Calculated properties

TASK predicts that anti-K2NiF4-type Ca4Bi2O has a theoretical smallest direct gap of 2.217 eV.